Calculated properties

## thermal ALD of Mo on Mo(110) from Mo(acac)3, then O2, then CH3OH, doses: 10 Pa for 2 s then 100 Pa for 10 s then 100 Pa for 10 s, with 5 s purges, acac: acetylacetonate
a mean-field microkinetic model on RPBE//rev-vdW-DF2 (worse than guessing on published processes) results
remark: this model missed its lab check; the precursor already loosens a ligand as it lands; the model has no sink for the precursor's carbon, so any that stays limits growth; saturation is unsure, as dense layers rebuild the surface; self-limited growth
net Mo growth per cycle (300 °C): 0.42 atoms/nm²
net Mo growth per cycle (400 °C): 0.39 atoms/nm²